Computed values

the aqueous equilibrium [SnCl3(OH)3]²⁻ + Cl⁻ + H⁺ ⇌ [SnCl4(OH)2]²⁻ + H2O | PBE0-D3(BJ)/SMD//B3LYP-D4 with no outer waters and a literature proton hydration energy (remark: not checked against measurements, and ωB97M-V/SMD's mean absolute error on binding constants is 8.1 log units) | log10 of the equilibrium constant at 25 °C: 12.7
bare Si0.5Ge0.5(100), with buckled dimers (p(2×2)), C atom (in C4H12NSi; bonded to 3 H and Si; one of 2 alike) of reacted SiMe2(NMe2)2 (split into C4H12NSi (on Ge and Si) and C2H6N (on Si)), coverage 0.82 per nm² | PBEsol ΔSCF on r2SCAN+rVV10 geometries (remark: its lab check passed, but had no case like this; one random arrangement of the alloy; other products may be lower) | core-level C 1s binding energy (from the vacuum level of the adsorbate-free surface, calibrated to one measured line): 289.68 eV
pristine AlN(101̄0), surface Al atom (bonded to 3 N, and to N of the adsorbate; 0.1 Å below the adsorbate-free surface's top heavy atom) beside intact adsorbed NF3, coverage 1.08 per nm² | PBEsol ΔSCF on r2SCAN+rVV10 geometries (remark: its lab check passed, but had no case like this; its calibration, in a metal, may not carry over; at best metastable, as a reacted form is lower) | core-level Al 2p3/2 binding energy (from the vacuum level of the adsorbate-free surface, calibrated to one measured line): 78.22 eV
unsupported defect-free hexagonal BL SiO₂ carrying a single hydrogen atom | RPBE-D3(0) on r2SCAN+rVV10 geometries (remark: barely checked against measurements) | binding energy (at its deepest site, against the free atom, positive if bound): 0.12 eV | energy relative to ½ H2 (at its deepest site): 2.16 eV